According to PBE0-D3(BJ), the gas-phase reaction SbCl2(NHMe) → SbCl2 + NHMe has a Sb-N bond length to the leaving ligand in the reactant of 1.988 Å, a sum of Wiberg-Mayer bond orders to the leaving ligand of 0.95, a k$_{rel}$ (relaxed force constant) of the bond undergoing dissociation of 281 N/m, a q$_{Bader}$(LG), reactant (LG = leaving group) of -0.46 e and a vertical electronic dissociation energy (unrelaxed fragments) of 268 kJ/mol.

At the PBE0-D3(BJ) level, the gas-phase reaction SbCl3(py) → SbCl3 + pyridine (py: pyridine) shows a Sb-N bond length to the leaving ligand in the reactant of 2.638 Å, a sum of Wiberg-Mayer bond orders to the leaving ligand of 0.20, a k$_{rel}$ (relaxed force constant) of the bond undergoing dissociation of 27 N/m, a q$_{Bader}$(LG), reactant (LG = leaving group) of 0.08 e and a vertical electronic dissociation energy (unrelaxed fragments) of 62 kJ/mol.